{"formula": "IrRuLa2P2O2", "sg": "P-4m2", "case": "neutral O vacancy (site 2 of 2), 32 atoms per supercell, pure elements as reference", "xc": "GGA-PBEsol", "formation energy [eV]": 5.4}
{"formula": "Ir3B2", "sg": "Fdd2", "case": "neutral Ir vacancy (site 1 of 2), B-rich limit, 30-atom supercell", "xc": "GGA-PBEsol", "formation energy [eV]": 1.5}
{"formula": "GaNi2Ca", "sg": "P6_3/mmc", "case": "neutral Ni vacancy, 32 atoms per supercell, pure elements as reference", "xc": "optB86b-vdW", "remark": "doubtful: it includes the strain energy of another functional's geometry", "formation energy [eV]": 0.7}
{"formula": "Ta2SnPtSe8", "sg": "P3m1", "case": "neutral Se vacancy (site 7 of 8), 36 atoms per supercell, pure elements as reference", "xc": "r²SCAN", "remark": "doubtful: it includes the strain energy of another functional's geometry", "formation energy [eV]": 2.6}
{"formula": "AgLuCs2Br6", "sg": "Fm-3m", "case": "neutral interstitial O, 30 atoms per supercell, pure elements as reference", "xc": "SevenNet-l3i5 (machine-learned potential)", "formation energy [eV]": 0.1}
{"formula": "CaZn2AlSi", "sg": "I-4m2", "case": "neutral Zn-on-Si antisite, 25-atom cell, from the pure elements", "xc": "HSE", "remark": "doubtful: it includes the strain energy of another functional's geometry", "formation energy [eV]": -0.1}
{"formula": "Zr3YN4", "sg": "Pm-3m", "case": "neutral Y vacancy, 32 atoms per supercell, pure elements as reference", "xc": "HSE", "remark": "doubtful: it includes the strain energy of another functional's geometry", "formation energy [eV]": 3.8}
{"formula": "La2Ru2Al", "sg": "Immm", "case": "neutral Al vacancy, 35-atom cell, from the pure elements", "xc": "r²SCAN", "formation energy [eV]": 2.6}
{"formula": "AlInSb2", "sg": "R3m", "case": "neutral In vacancy (site 2 of 2), 32 atoms per supercell, pure elements as reference", "xc": "HSE", "remark": "doubtful: it includes the strain energy of another functional's geometry", "formation energy [eV]": 3.1}
{"formula": "Zn2Hg3MgS6", "sg": "Cm", "case": "neutral Hg on the Zn site (site 2 of 2), 36 atoms per supercell, pure elements as reference", "xc": "WC", "remark": "doubtful: it includes the strain energy of another functional's geometry", "formation energy [eV]": 0.8}
{"formula": "HgYb", "sg": "Pm-3m", "case": "neutral interstitial Hg, Yb-rich limit, 32-atom supercell", "xc": "GGA-PBEsol", "formation energy [eV]": 3.4}
{"formula": "AlTa2", "sg": "I4_1/amd", "case": "neutral interstitial N, Al-rich limit, 24-atom supercell", "xc": "r2SCAN+SOC", "remark": "doubtful: it includes the strain energy of another functional's geometry", "formation energy [eV]": -1.6}
{"formula": "Ir2VTaGe2", "sg": "Pm", "case": "neutral Ir vacancy (site 6 of 8), 48 atoms per supercell, pure elements as reference", "xc": "r²SCAN", "formation energy [eV]": 3.9}
{"formula": "AlIrMn2", "sg": "F-43m", "case": "neutral Mn on the Ir site, 32 atoms per supercell, pure elements as reference", "xc": "r²SCAN", "formation energy [eV]": 2.4}
{"formula": "Ti3Al3Si2C4", "sg": "P-3m1", "case": "neutral Al-on-Ti antisite (6-fold site), 48-atom cell, from the pure elements", "xc": "GGA-PBEsol", "formation energy [eV]": 2.4}
{"formula": "Ni4Mg3P4", "sg": "C2/m", "case": "neutral interstitial B, 33 atoms per supercell, pure elements as reference", "xc": "SOGGA", "remark": "doubtful: it includes the strain energy of another functional's geometry", "formation energy [eV]": 1.4}
{"formula": "Si6GeSn5", "sg": "Cm", "case": "neutral Si vacancy (site 4 of 6), 36-atom cell, from the pure elements", "xc": "r²SCAN", "formation energy [eV]": 0.9}
{"formula": "Fe4NbTi", "sg": "F-43m", "case": "neutral Fe on the Ti site, 24 atoms per supercell, pure elements as reference", "xc": "r²SCAN", "remark": "doubtful", "formation energy [eV]": 0.6}
{"formula": "YHBr2", "sg": "R3m", "case": "neutral H vacancy, 28 atoms per supercell, pure elements as reference", "xc": "HSE06+D3(BJ)", "remark": "doubtful: it includes the strain energy of another functional's geometry", "formation energy [eV]": 1.2}
{"formula": "MgCO3", "sg": "P321", "case": "neutral interstitial C, 45 atoms per supercell, pure elements as reference", "xc": "GGA-PBEsol", "formation energy [eV]": 5.1}
{"formula": "HgCdSTe", "sg": "R3m", "case": "neutral Te vacancy (next to 3 Cd and 1 Hg), 32 atoms per supercell, pure elements as reference", "xc": "OFR2", "remark": "doubtful: it includes the strain energy of another functional's geometry", "formation energy [eV]": 1.6}
{"formula": "AgScTe2", "sg": "P2/m", "case": "neutral Te vacancy (site 2 of 2), 32 atoms per supercell, pure elements as reference", "xc": "WC", "remark": "doubtful: it includes the strain energy of another functional's geometry", "formation energy [eV]": 1.6}
{"formula": "NbK2FrO4", "sg": "I-42m", "case": "neutral Fr vacancy, 32 atoms per supercell, pure elements as reference", "xc": "r2SCAN+rVV10", "formation energy [eV]": 4.8}
{"formula": "AgPd3S4", "sg": "P4_2/m", "case": "neutral Pd vacancy (site 2 of 2), 32 atoms per supercell, pure elements as reference", "xc": "GAM", "remark": "doubtful: it includes the strain energy of another functional's geometry", "formation energy [eV]": 1.8}